MgAl2O4 spinel (Fd-3m), Sc on Mg's site; HSE06 (remark: this method missed its lab check on levels); photoluminescence linewidth at room temperature for recombination of a valence-band hole with the defect in charge state 0: 0.81 eV
alpha-BeO, substitutional cerium on the beryllium site (Ce<sub>Be</sub>); DD-RSH-CAM (remark: not checked against measurements); emission linewidth at room temperature for electron capture by the +2 charge state: 0.87 eV